{"formula": "Si(111), with one H on each top Si atom, then modified (added HCl: 2.6 per nm²)", "case": "recoil ejection of Cl from the surface, kick along the outward normal to the Cl atom, which has 1 Cl-Si bond to the surface and is outermost, 1.15 nm² cell at 0 K, one trajectory after a recoil of 3.997 eV, the departing fragment being the kicked atoms with any ligands that hung on them, less any that have broken away", "xc": "r2SCAN molecular dynamics", "maximum restoring force on the departing fragment [eV/Å]": 2.47, "upward displacement of the departing fragment at the peak retarding force [Å]": 1.52}